Calculated properties

| Formula | System | Theory | Remark | Result |
|---|---|---|---|---|
| bare GaN(10-10) surface | ordered monolayer of the carboxylic acid C8H8O2 (R-COOH → RCOO* + H*, R = benzyl, H* on a surface anion) | rev-vdW-DF2 | this kind of calculation missed its lab check | grafting density σ with minimum energy per molecule (σ = 2.43, 3.04 or 4.06) 2.43 molecules/nm² |
| bare Pt(111) | ordered monolayer of the phosphonic acid C8H19O3P (R-PO(OH)2 → RPO3H* + ½ H2, R = octyl) | optB88-vdW on rev-vdW-DF2 geometries | this kind of calculation missed its lab check; at one density or more, includes a rearrangement of the surface | grafting density σ with minimum energy per molecule (σ = 3.75, 4.28 or 5) 3.75 molecules/nm² |